According to r2SCAN, Sc3Ni7P4 in C2/m has an electronic density of states at the Fermi level N(EF) of 0.54 per eV per atom.

According to r2SCAN, orthorhombic AgAu₆Ga in No. 38 has an electronic density of states at the Fermi level N(EF) of 0.26 per eV per atom.

At the r2SCAN+rVV10 level, La5Bi2Sb2 in Cmce shows an electronic density of states at the Fermi level N(EF) of 0.88 per eV per atom.

According to r2SCAN, hexagonal Ca₃PtSn₃Ge₂ in No. 189 has an electronic density of states at the Fermi level N(EF) of 0.34 per eV per atom.

At the r2SCAN level, monoclinic TaRhPt₃ in No. 15 shows an electronic density of states at the Fermi level N(EF) of 0.98 per eV per atom.

At the r2SCAN+U level, cubic CsNi₂F₆ in No. 227 shows an electronic density of states at the Fermi level N(EF) of 0.16 per eV per atom.

At the r2SCAN level, CaNi5In7 in Imm2 shows an electronic density of states at the Fermi level N(EF) of 0.59 per eV per atom.

According to r2SCAN, orthorhombic Ti₄Mo₃Cu in No. 47 has an electronic density of states at the Fermi level N(EF) of 0.99 per eV per atom.

According to r2SCAN, orthorhombic Zr₃Mn₆P₅ in No. 59 has an electronic density of states at the Fermi level N(EF) of 0.50 per eV per atom.

According to r2SCAN, orthorhombic TiW₅ in No. 65 has an electronic density of states at the Fermi level N(EF) of 0.44 per eV per atom.

According to r2SCAN, V3Mn8Al in P3m1 has an electronic density of states at the Fermi level N(EF) of 0.76 per eV per atom.

At the r2SCAN level, tetragonal Ti₂Rh₃Zn in No. 123 shows an electronic density of states at the Fermi level N(EF) of 0.57 per eV per atom.